Computed values

DFT (r2SCAN) predicts that O solute atom in the [001]-tilt Σ5 (310) symmetric grain boundary of bcc W (Γ = 1/0.79 atoms/nm²) (remark: not checked against measurements) has a surface segregation energy from an interstitial site in bulk W, solute at its most stable site on either fracture surface (negative if bound) of -5.55 eV.